Task: estimate the optB88-vdW result for MoPtTi (Cmmm, orthorhombic).
Answer: calculated E_gap 0.0 eV

Task: estimate the LDA result for PbAg2GeO4 (I222, orthorhombic) (pressurized to 12 GPa).
Answer: calculated E_gap 0.6 eV

Q: What does HSE06 give for Co4Au (I4/m, tetragonal) (ferromagnetic order)?
A: The calculated E_gap is 0.0 eV.

Q: What does HSE06+D3 give for RnF3 (P21/c, monoclinic)?
A: The calculated E_gap is 4.6 eV.